First-principles data

Within r2SCAN meta-GGA, KBePO4 (space group Pna21) is found to have a powder d of 0.36 pm/V, a largest d with pump and harmonic polarised alike of 0.56 pm/V and a Miller ratio of 0.132 pm/V.
Within r2SCAN meta-GGA, HgBeS$_2$ (space group Cm, No. 8) is found to have a powder d of 23.8 pm/V, a largest d with pump and harmonic polarised alike of 46.5 pm/V and a Miller ratio of 0.127 pm/V.
Within r2SCAN meta-GGA, NbOBr$_3$ (niobium oxytribromide) (space group P-42$_1$m, No. 113) is found to have a powder d of 0.17 pm/V, a largest d with pump and harmonic polarised alike of 0.23 pm/V and a Miller ratio of 0.004 pm/V.
Ag$_3$VO$_4$ (silver orthovanadate) (space group I-42m, No. 121) was studied in r2SCAN meta-GGA, where its powder d equals 8.29 pm/V, its largest d with pump and harmonic polarised alike equals 11.3 pm/V and its Miller ratio equals 0.129 pm/V.